When MnFeSn2 (P4/mmm, no. 123) is calculated with PET-OMat-S (machine-learned potential) (remark: not the ground state), the energy of formation is 0.32 eV per atom. We ran DFT-PBEsol on AgNaZnSiTe4 (I-4, no. 82) and found that its energy of formation is -0.22 eV per atom.